Calculated properties

Q: What does LDA give for Nb<sub>3</sub>AlC<sub>2</sub> [P6<sub>3</sub>/mmc] (remark: doubtful: it includes the strain energy of another functional's geometry)?
A: The heat of formation is -0.63 eV atom⁻¹.

Task: estimate the PBEsol result for TaHg<sub>3</sub> [Pm-3m] (remark: doubtful: it includes the strain energy of another functional's geometry).
Answer: heat of formation 0.31 eV atom⁻¹